Simulation summary

When the Nb-Fe compound Nb5Fe3 (P4/mmm) is calculated with r2SCAN, the crystallographic density Dx is 8.41 g cm⁻³, the E_compound − E_competing phases is 95 meV/atom, the atomization energy per atom is 5.70 eV per atom and the electronic DOS g(EF) is 0.86 per eV per atom.
When BO3Y (R-3c) is calculated with r2SCAN, the crystallographic density Dx is 4.13 g cm⁻³ and the atomization energy per atom is 7.11 eV per atom.
We ran r2SCAN on Cs3GeH3K2N2O3 (Pc) and found that its crystallographic density Dx is 3.44 g cm⁻³ and its atomization energy per atom is 3.36 eV per atom.
We ran r2SCAN on LaMgSi2 (I41/amd) and found that its crystallographic density Dx is 4.21 g cm⁻³, its E_compound − E_competing phases is -32 meV/atom, its atomization energy per atom is 4.37 eV per atom and its electronic DOS g(EF) is 0.22 per eV per atom.
We ran r2SCAN on Mo4Ir5Ge (molybdenum iridium germanide) (P4/mmm) and found that its crystallographic density Dx is 15.35 g cm⁻³, its E_compound − E_competing phases is 355 meV/atom, its atomization energy per atom is 6.19 eV per atom and its electronic DOS g(EF) is 0.62 per eV per atom.
When FeHMnO3 (P6_3mc) is calculated with r2SCAN+U+rVV10, the crystallographic density Dx is 4.04 g cm⁻³ and the E_compound − E_competing phases is 71 meV/atom.
We ran r2SCAN on the Th-Mn-In compound Th2Mn2In (Cmmm) and found that its crystallographic density Dx is 9.38 g cm⁻³, its E_compound − E_competing phases is 47 meV/atom, its atomization energy per atom is 4.29 eV per atom and its electronic DOS g(EF) is 0.91 per eV per atom.
When LiYV2O6 (lithium yttrium vanadium oxide) (P4_2/nmc) is calculated with r2SCAN, the crystallographic density Dx is 4.87 g cm⁻³, the atomization energy per atom is 6.12 eV per atom and the electronic DOS g(EF) is 0.417 per eV per atom.